compound  symmetry  case  theory  remark  result
AlB2-type titanium diboride  -  -1% equibiaxial strain in (0001)  WC  -  mean density of states in a window of roughly ±0.2 eV centred on E<sub>F</sub> 0.129 states/eV per atom
ordered RuGe<sub>0.5</sub>Si<sub>0.5</sub>  P4/mmm  -  LDA (VWN)  doubtful  mean density of states in a window of roughly ±0.2 eV centred on E<sub>F</sub> 0.152 states/eV per atom
AlCu  R-3m  -  r²SCAN  -  mean density of states in a window of roughly ±0.2 eV centred on E<sub>F</sub> 0.309 states/eV per atom; average Fermi velocity 9.381 10⁵ m/s
Cu3Au-type PtCu<sub>3</sub>  -  -  GGA-PBE  doubtful  mean density of states in a window of roughly ±0.2 eV centred on E<sub>F</sub> 0.442 states/eV per atom; average Fermi velocity 5.341 10⁵ m/s
ordered IrGe<sub>0.5</sub>Si<sub>0.5</sub>  Fm-3m  -  LDA  -  mean density of states in a window of roughly ±0.2 eV centred on E<sub>F</sub> 1.146 states/eV per atom; average Fermi velocity 3.220 10⁵ m/s; maximum local spin moment 0.001 μ_B
rock-salt HfC  Fm-3m  at 12 GPa  r²SCAN  -  mean density of states in a window of roughly ±0.2 eV centred on E<sub>F</sub> 0.121 states/eV per atom
hcp lutetium  -  -  LDA  -  mean density of states in a window of roughly ±0.2 eV centred on E<sub>F</sub> 1.593 states/eV per atom; average Fermi velocity 3.357 10⁵ m/s
AgCuAl<sub>2</sub>  Fm-3m  -  GGA-PBE  -  mean density of states in a window of roughly ±0.2 eV centred on E<sub>F</sub> 0.404 states/eV per atom; average Fermi velocity 9.674 10⁵ m/s